Computed values

The F_i–Be_Ga pair in GaN (gallium mononitride) (charge -1, spin 1/2, about Cs symmetry, nucleus: Ga with 4 N at 1.87 to 1.96 Å, 1.87 Å from the atom with the most spin) was studied in HSE06 (remark: the isotropic part lacks core polarization), where its ⁶⁹Ga isotropic hyperfine coupling equals -102 MHz and its b(⁶⁹Ga) (axial hf term, A∥ = a + 2b) equals 1.41 MHz.